Within r2SCAN+U, MgMnSnO4 [Imma] is found to have a bulk modulus divided by modulus of rigidity of 2.38, a compressional wave velocity of 6.62 km/s, a shear-wave speed cs of 3.43 km/s, a mean acoustic wave velocity of 3.84 km/s, a TD of 499 K and a minimum phonon thermal conductivity of 1.4 W/m·K.